DFT (PBEsol) gives TiPtNi₂Si₈ [Cmmm] an atomic volume of 14.5 Å³/atom.

DFT (PBEsol) predicts that MgZnSSe [P3m1] has an atomic volume of 22.5 Å³/atom.